First-principles data

1. Co2P2O7 (space group P21/c): DFT (PBEsol) (remark: not the ground state) magnetization M 0.55 μB per atom
2. Ti3MoN2 (space group C2/m): hybrid DFT (HSE06) calculated E_gap 0.00 eV
3. Sc3Pt2Sn3 (space group No. 189): DFT (PBEsol) K_0 106 GPa
4. SrMnF6 (space group No. 166): DFT (r2SCAN) (remark: doubtful) electron effective mass m* 2.24 mₑ
5. MnCo5Ga2 (space group I4/mmm): PBEsol+DMFT maximum dynamically screened moment of a d shell in the paramagnetic state 3.224 μB, largest instantaneous d-electron local moment 3.461 μB
6. Hf2TiPd2Ni2Sb4 (space group No. 1), Co substitutional on Ni (Co_Ni) (site 1 of 2), 1 of 6 replaced: DFT (r2SCAN) lattice constant a 4.073 Å, b-axis length 6.780 Å, unit-cell edge length c 7.611 Å, ⟨d⟩ from the doped site to its 9 NNs 2.640 Å, change in average atomic volume -0.241 %
7. Mg4S3Te (space group No. 115): HLE16 median photon energy hν for optical transitions 7.470 eV
8. MoAl(100) surface (space group No. 129), d_slab = 9.6 Å: LDA+SOC calculated E_gap 0.00 eV
9. LiLuNiGe (space group No. 216), Na substitutional on Li (Na_Li), 1 of 8 replaced: SOGGA calculated energy separation between the highest filled and lowest empty states 0.606 eV
10. Gd2AgZn(110) surface (space group No. 123), d_slab = 7.6 Å: hybrid DFT (HSE06) DOS near E_F (about ±0.2 eV) 0.698 states/eV per atom, DOS spin polarization near E_F 17.21 %, largest local spin magnetic moment μ_spin 7.465 μB
11. WPt12 (space group No. 204): DFT (r2SCAN) lattice constant a 7.437 Å, crystallographic density D_x 20.39 g/cm³, mean nearest-neighbour (NN) spacing 2.666 Å, separation of the closest pair of atoms 2.666 Å
12. Ag2SiTe3 (space group P21/c), neutral Si interstitial, 24-atom cell, from the pure elements: PBEsol+D3(BJ) (remark: doubtful: it includes the strain energy of another functional's geometry) formation enthalpy 1.06 eV
13. Ca2Au2AsSb(11-20) surface (space group No. 156), d_slab = 9.0 Å: DFT (PBEsol) mean nearest-neighbour (NN) spacing 2.685 Å, separation of the film's two opposite outermost atomic planes 7.623 Å, separation of the closest pair of atoms 2.451 Å
14. Ti4InN2S (space group No. 187): optB86b-vdW DOS near E_F (about ±0.4 eV) 0.507 states/eV per atom
15. Zr6RuTe2 (space group P31m): r2SCAN+SOC DOS near E_F (about ±0.4 eV) 0.734 states/eV per atom
16. full-Heusler MnFe2Si, Zn substitutional on Mn (Zn_Mn), 1 of 8 replaced: MACE-MPA-0 (machine-learned potential) ΔE_sub 1.02 eV
17. Pd6Bi5AsSb2 (space group No. 1), dopants far apart: hybrid DFT (HSE06) DOS near E_F (about ±0.4 eV) 0.387 states/eV per atom
18. LaCoPoO6 (space group No. 149), neutral O-site vacancy (V_O), vs. pure elements, 27 atoms/cell: DFT (PBEsol) formation enthalpy 1.94 eV
19. VCu2(10-10) surface (space group No. 191), d_slab = 17.9 Å: rev-vdW-DF2 DOS near E_F (about ±0.2 eV) 0.740 states/eV per atom
20. CaMg2Cu2 (space group No. 2): hybrid DFT (HSE06) DOS near E_F (about ±0.4 eV) 0.402 states/eV per atom
21. MgZrNi2 (space group Fm-3m): DFT-LDA DOS near E_F (about ±0.2 eV) 0.706 states/eV per atom, Fermi velocity averaged over the Fermi surface 4.566 10⁵ m/s
22. NbMo3Se8 (space group No. 187), S substitutional on Se (S_Se) (site 2 of 4), 1 of 24 replaced: SevenNet-l3i5 (machine-learned potential) (remark: doubtful: it includes the strain energy of another functional's geometry) ΔE_sub -0.16 eV
23. K3CrO8 (space group No. 121): B3PW91 calculated largest spacing between adjacent energy levels near the Fermi level 4.221 eV, calculated energy separation between the highest filled and lowest empty states 4.221 eV, largest local spin magnetic moment μ_spin 1.309 μB
24. CaY2Cu (space group P4/mmm), Li substituting for Cu, 1 in 8: DFT (r2SCAN) ΔE_sub 0.77 eV